Computed values

At the DFT-LDA level, Bi2InSbSe6 (Pm) shows an energy of mixing from BiSbSe3 and BiInSe3 in the P21/m structure of 4.914 meV/atom.